{"formula": "baddeleyite-type HfO2", "case": "complex of substitutional barium on the hafnium site and an oxygen vacancy defect (Ba(Hf)–Vac(O)), charge state -3, total spin 1/2, O site with CN = 3 (avg. O–Hf 2.08 Å), point group ≈ C1", "xc": "PBEsol on HSE06 geometries", "net unpaired spin on all barium atoms combined [electrons]": 0.03, "net unpaired spin on all hafnium atoms combined [electrons]": 0.64, "net unpaired spin on all oxygen atoms combined [electrons]": 0.33}